Simulation summary

According to r²SCAN+rVV10, the reaction 4 PC8H18O3* → P2C16H34O5* + PC8H19O3* + PC8H17O3* + H2O* at a full inhibitor layer of octylphosphonic acid (bound by OctPO3H2 → PC8H18O3* + ½ H2; 5.0 per nm²) on TiN(100) (clean surface) (1.78 nm² of surface per supercell) (remark: other bonds change too; the saddle may be that of another motion) has a Bader charge of the reacting Ti atom at the transition state of 1.97 e, a Bader charge of the reacting P atom at the transition state of 3.27 e and a Bader charge of the reacting O atom at the transition state of -1.29 e.